[LAK on r²SCAN geometries] amorphous mixed oxide of indium, gallium and zinc in the atomic proportions 5:1:6, O atom (bonded to 1 In, 1 Ga and 2 Zn; 2.41 Å from the defect) at an O vacancy with one H 2.7 Å away (charge -1; as H on metal; the missing O was bonded to 2 In and 2 Zn; the metals nearest to the vacant site are In at 1.7 Å, Zn at 1.9 Å, In at 2.0 Å, Zn at 2.7 Å and Ga at 3.6 Å) (remark: such values missed their lab check; a learned potential made the glass; it may ionize in a larger cell; metals trap two of the electrons, and in HSE06 such forms are almost never as stable as charge +1): nuclear quadrupole coupling constant C_Q of ¹⁷O = 2.05 MHz
[r²SCAN+rVV10//rev-vdW-DF2] dissociation of adsorbed Ti(CH₃)₂ into adsorbed Ti(CH₃) and CH₃ on Si/Ti-terminated C54-TiSi₂(131) (axis setting a < b < c) (remark: this method puts whole depositions too far uphill): reaction energy for separately adsorbed reactants and products = 0.88 eV
[transition-state theory with Eckart tunneling on r²SCAN-D4//ωB97X-D3(BJ)] the gas-phase ligand exchange Ti(N(CH3)2)2Cl2 + Al(CH3)3 → Ti(N(CH3)2)(CH3)Cl2 + Al(N(CH3)2)(CH3)2 (remark: not checked against measurements; overstated, as the saddle lies below the reactants): log10 k_HPL at 100 °C (k in cm³/molecule/s) = -18.1, log10 k_HPL at 200 °C (k in cm³/molecule/s) = -17.6, log10 k_HPL at 300 °C (k in cm³/molecule/s) = -17.2, log10 k_HPL at 400 °C (k in cm³/molecule/s) = -16.9
[r²SCAN on HSE06 geometries] monoclinic HfO₂ (No. 14), complex formed by a titanium atom occupying a hafnium lattice site and the fluorine interstitial (Ti_Hf–Fᵢ), charge -2, spin 1/2, about C1 symmetry, nucleus: O with 1 Ti at 1.99 Å and 2 Hf at 2.01 to 2.02 Å, 1.99 Å from the atom with the most spin: oxygen-17 quadrupole coupling constant (QCC) = 1.81 MHz, integrated spin magnetization in the atom's Voronoi volume = 0.017 electrons
[DFT (r2SCAN)] bixbyite In2O3 (Ia-3), Ga on In's site next to Si on In's site, charge +1, C1 symmetry, local vibrational mode: the highest of 4 found about its light atoms, mainly a stretch of O-Si (remark: its lab check passed, but had no case like this): harm. freq. = 819 cm⁻¹, ω_harm (defect ²⁸Si → ³⁰Si) = 812 cm⁻¹, harmonic frequency ω with an O atom 1.67 Å away from the defect's Si labeled as ¹⁸O instead of ¹⁶O = 789 cm⁻¹
[DFT (r2SCAN)] B segregant at the Ta-terminated Cu(111)/WC-type TaN(0001) coincidence interface, one solute atom per 0.66 nm², matched at 4:3 surface cells, rotated by 30°, TaN strained by -0.6% and -0.6% (remark: not checked against measurements; an idealized interface, with no sites tried inside the TaN; the host has moments that may be an artifact; the conductor would break within itself first): surface segregation energy of an interstitial solute from bulk Cu onto the Cu fracture surface (< 0 when bound) = -0.36 eV
[harmonic transition-state theory on rev-vdW-DF2] the reaction Rh(C2H4)2(Cp)* + O* → Rh(C2H4)2* + cyclo[CH(O)CHCHCHCH]* on Rh(100) (remark: this method missed its lab check on barriers; the saddle is only one stage's, and another may be higher; DFT didn't follow the whole path): log₁₀(k_−1/s⁻¹), reverse step, per site with θ = 1 for each reacting adsorbate, T = 300 °C = -1.7
[DFT (r2SCAN)] non-crystalline Ga₂O₃, O atom (bonded to 3 Ga; 3.82 Å from the defect) at an O vacancy (charge 0; the missing O was bonded to 3 Ga; nearest metals Ga at 1.6 Å, Ga at 1.6 Å, Ga at 2.7 Å, Ga at 3.1 Å and Ga at 3.6 Å) (remark: not checked against measurements; a learned potential made the glass; with the core hole its sign may differ): O 1s binding energy shift in the initial-state approximation, relative to the O mean in the pristine film = 0.84 eV, O 1s BE shift (initial state only, same atom, defective minus pristine) = -0.02 eV
[DD-RSH-CAM] Al₇BN₈ (No. 8), cobalt atom occupying a boron lattice site (Co_B), an ordered alloy (remark: less sure for a partly filled d or f shell; a charge may not be stable; the carriers may be the host's own; this method missed its lab check): charge-state transition level (1−/2−) referenced to the VBM = 5.65 eV, charge-state transition level (1−/2−) under the CBM = 0.25 eV
[RPBE on r²SCAN geometries] substitutional Re on the W site in amorphous Ni₅₅W₄₅, mean over sites (remark: not checked against measurements; a learned potential made the glass; only 1 site gave a value): E_sub (vs. bulk Re and bulk W) = -0.05 eV
[HISS] a Si vacancy near the interface of Si2N2O on Si(001), 5.0 Å into the Si from interface 2, at a site bonded to 4 Si, Fermi level at the VBM of Si, against Si (remark: one site in one model; a nearby site is lower; a lower state of another sort isn't counted; its rebonding leaves an atom further out short of a bond; not converged with the cell's size; not checked against measurements): defect formation energy in charge state +1 = 3.60 eV
[r²SCAN ΔSCF on r²SCAN+rVV10 geometries] clean CoSi₂(111) surface with Si–Co–Si trilayer termination, surface Si atom (bonded to 3 Co and Si, and to I and Ti of the adsorbate; level with the adsorbate-free surface's top heavy atom) beside intact adsorbed TiI4, coverage 0.91 per nm² (remark: its lab check passed, but had no case like this; partly dissociated, with a bond stretched by over 18%; at best metastable, as a reacted form is lower): Si 2p3/2 core-level binding energy relative to EF (calibrated against one experimental peak) = 99.20 eV, Si 2p3/2 chemical shift referenced to the substrate's own Si 2p3/2 line = -0.19 eV, initial-state contribution to the substrate-referenced silicon 2p3/2 binding-energy shift = 0.01 eV, Si 2p3/2 final-state shift vs. the substrate line = -0.20 eV
[DD-RSH-CAM] B-Nb₂O₅, tantalum interstitial (Taᵢ) (remark: a lower state may be missing; spin-orbit coupling matters here, and is left out; less sure for a partly filled d or f shell; an unsure finite-size correction; the guest may have taken a host atom's site; this method missed its lab check): charge-state transition level (5+/3+) under the CBM = 0.78 eV
[LAK on r²SCAN geometries] amorphous indium zinc oxide with an atomic In:Zn ratio of 1:5, O atom (bonded to 2 In and 2 Zn; 3.15 Å from the defect) at an O vacancy (charge 0; the missing O was bonded to 4 Zn; nearest metals Zn at 1.6 Å, Zn at 1.8 Å, Zn at 1.8 Å, Zn at 2.2 Å and Zn at 2.7 Å) (remark: such values missed their lab check; a learned potential made the glass; it may ionize in a larger cell): nuclear quadrupole coupling constant C_Q of ¹⁷O = -2.57 MHz
[HSE06 on r²SCAN+rVV10 geometries] antipolar orthorhombic (Pbca) ZrO2 with Ga on 6.25% of the cation sites and compensating vacancies on 1.56% of the O sites, clamped to the polar phase's (001) plane at +2% biaxial strain, in its own lowest orientation, one quasi-random Zr30Ga2O63 cell (remark: not checked against measurements): computed VBM–CBM gap (counting any defect levels) = 5.17 eV
[optB86b-vdW] parallel two-layer stack with GaSe (AbbA) below and CdCl₂ (BcA) above, sites lettered from the bottom, anions in capitals, strained to a common lattice (remark: not checked against measurements): potential step ΔV (upper minus lower vacuum) = 43.7 mV, wavenumber of the rigid-layer shear mode = 14.2 cm⁻¹, rigid-layer compressional mode frequency = 28.6 cm⁻¹